Simulation summary

At the PET-OMAD-S+D3(BJ) (machine-learned potential) level, trigonal HgHfN2 (P3m1) shows an energy of formation of -0.7 eV/atom.

According to HSE06, Li9NS3 (Pm-3m) has an energy of formation of -1.1 eV/atom.

According to PET-OMat-S (machine-learned potential), orthorhombic Y8C2BiSb3 (Amm2) has an energy of formation of -0.8 eV/atom.

At the PBEsol level, cubic VMnFeGa (F-43m) shows an energy of formation of -0.3 eV/atom.